| crystal | system | functional | remark | lower bound on the base-10 logarithm of the uptake rate on Mo(110) relative to AlN at 250 °C | lower bound on the base-10 logarithm of the uptake rate on Mo(110) relative to AlN at 400 °C | lower bound on the base-10 logarithm of the uptake rate on Mo(110) relative to AlN at 550 °C | upper limit of log10(R_Mo(110)/R_AlN) for uptake at 250 °C | upper limit of log10(R_Mo(110)/R_AlN) for uptake at 400 °C | upper limit of log10(R_Mo(110)/R_AlN) for uptake at 550 °C |
|---|---|---|---|---|---|---|---|---|---|
| bare Mo(110) versus AlN(0001), with NH2 on three in four of the top Al atoms and NH3 on the rest | initial uptake of MoO2Cl2 after the inhibitor acetylacetone (enol) (100 Pa; a full layer wherever it stays), precursor at 10 Pa | transition-state theory on r²SCAN+rVV10 (no better than guessing on published processes) | this method missed its lab check on sticking probabilities; first steps on ideal surfaces, not a film's selectivity; the limits are for a further step that takes 1 s or no time; this approach missed its lab check on selectivity; uptake on AlN is rough; uptake on Mo(110) is rough | 0.6 | 0.4 | -1.7 | 3.9 | 2.9 | 2.9 |